Calculated properties

When Zn2LiGaSe4 (space group Amm2) is calculated with r2SCAN, the m_h* (harmonic average over directions) is 0.497 m₀ and the median optical transition energy E_med is 5.760 eV.
When MgPbSnS3 (space group P3m1) is calculated with PBEsol, the G_VRH is 32.59 GPa, the E_VRH is 83.84 GPa, the elastic constant C11 is 101.3 GPa, the elastic constant C12 is 41.32 GPa, the elastic constant C13 is 50.49 GPa and the elastic constant C33 is 102.5 GPa.
When Fe6IrGa (space group R-3m) is calculated with r2SCAN, the magnetic moment per atom is 2.2 Bohr magnetons per atom.
We ran B1WC on Cs5AuO2S (space group P4/mmm) and found that its computed direct band gap is 2.573 eV and its median optical transition energy E_med is 8.205 eV.